{"compound": "orthorhombic MgHg2Te3", "space_group": "Cmc21, No. 36", "method": "GGA-PBEsol", "lowest optical phonon frequency at Γ (imaginary shown as negative) [cm-1]": 20.13}
{"compound": "cubic ScRuNiAl", "space_group": "F-43m, No. 216", "method": "r²SCAN", "lowest optical phonon frequency at Γ (imaginary shown as negative) [cm-1]": 199.2}
{"compound": "cubic VCoSi", "space_group": "F-43m, No. 216", "method": "HSE", "lowest optical phonon frequency at Γ (imaginary shown as negative) [cm-1]": 307.8}
{"compound": "tetragonal BaSiN2", "space_group": "I-42d, No. 122", "method": "SOGGA", "lowest optical phonon frequency at Γ (imaginary shown as negative) [cm-1]": 82.05}
{"compound": "trigonal RbCaSbCl6", "space_group": "P312, No. 149", "method": "HSE", "lowest optical phonon frequency at Γ (imaginary shown as negative) [cm-1]": 34.74}
{"compound": "B2 CoGa", "space_group": "Pm-3m, No. 221", "system": "+4.5% shear strain between [001] and [110]", "method": "SevenNet-l3i5 (machine-learned potential)", "lowest optical phonon frequency at Γ (imaginary shown as negative) [cm-1]": 209.8}
{"compound": "monoclinic GaPS2Se2", "space_group": "C2, No. 5", "method": "DFT-LDA", "lowest optical phonon frequency at Γ (imaginary shown as negative) [cm-1]": 54.69}
{"compound": "tetragonal SrCa3S4", "space_group": "P4/mmm, No. 123", "system": "-0.75% uniaxial strain along [110]", "method": "GGA-PBEsol", "lowest optical phonon frequency at Γ (imaginary shown as negative) [cm-1]": 72.55, "one-third of the trace of the high-frequency dielectric tensor": 5.127, "static refractive index n(0) averaged over directions": 2.264}
{"compound": "HfNbZn2", "space_group": "Fm-3m", "method": "WC", "lowest optical phonon frequency at Γ (imaginary shown as negative) [cm-1]": 147.8}
{"compound": "MgTaCu2", "space_group": "P4/mmm", "method": "r²SCAN", "lowest optical phonon frequency at Γ (imaginary shown as negative) [cm-1]": 138.1}
{"compound": "trigonal GaAl2N3", "space_group": "P-3m1, No. 164", "system": "+3.6% shear strain between [0001] and [1-100]", "method": "r²SCAN", "lowest optical phonon frequency at Γ (imaginary shown as negative) [cm-1]": 144.0, "average lattice thermal conductivity at 300 K [W m⁻¹ K⁻¹]": 20.83, "phonon thermal conductivity κ_ph in the plane normal to c at 300 K [W m⁻¹ K⁻¹]": 22.34, "c-axis lattice thermal conductivity at 300 K [W m⁻¹ K⁻¹]": 17.80, "κ_l,avg (300 K, no isotope scattering) [W m⁻¹ K⁻¹]": 20.97}
{"compound": "Na3ReO4", "space_group": "I-42m", "method": "GGA-PBEsol", "lowest optical phonon frequency at Γ (imaginary shown as negative) [cm-1]": 99.46, "one-third of the trace of the high-frequency dielectric tensor": 3.485, "static refractive index n(0) averaged over directions": 1.867}
{"compound": "cubic PdSi2", "space_group": "Fm-3m, No. 225", "system": "on the lattice of NiSi2", "method": "HSE12+SOC", "lowest optical phonon frequency at Γ (imaginary shown as negative) [cm-1]": 374.3}
{"compound": "rhombohedral Lu2AsBi", "space_group": "R-3m, No. 166", "system": "+2.4% biaxial strain in the (0001) plane", "method": "r²SCAN", "remark": "doubtful", "lowest optical phonon frequency at Γ (imaginary shown as negative) [cm-1]": 80.75}
{"compound": "CsNaOsO4", "space_group": "I-4", "method": "optPBE-vdW", "lowest optical phonon frequency at Γ (imaginary shown as negative) [cm-1]": 70.89}
{"compound": "trigonal TiPtS3Se", "space_group": "P3m1, No. 156", "system": "-1.6% biaxial strain in the (0001) plane", "method": "r2SCAN+D3(BJ)", "lowest optical phonon frequency at Γ (imaginary shown as negative) [cm-1]": 33.30}